Calculated properties

DFT-r2SCAN gives Zn incorporated on the Bi sublattice ($\mathrm{Zn_{Bi}}$) in tetragonal Bi$_2$O$_2$Se (I4/mmm, no. 139) (1 in 10) (remark: doubtful) a net spin moment of the cell of 1 μB.
DFT-r2SCAN gives the neutral C interstitial ($\mathrm{C_{i}}$) in trigonal Ni$_2$H (P$\bar{3}$m1, no. 164) (27-atom cell) a largest shift of a host atom of 0.336 Å.